* N₂NbTa (P321, No. 150): DFT (PBEsol) mixing energy relative to TaN and NbN in the P6̄2m structure -2.367 meV/atom